DFT results

PBE+D3(BJ) run on monoclinic ordered Zr0.5Ti0.5I4 (P2) finished: density ρ = 5.029 g cm⁻³, mean nearest-neighbour distance = 2.718 Å, lattice parameter a = 6.899 Å, cell length b = 8.242 Å, cell parameter along the c axis = 7.052 Å, β (conventional cell) = 108.1 degrees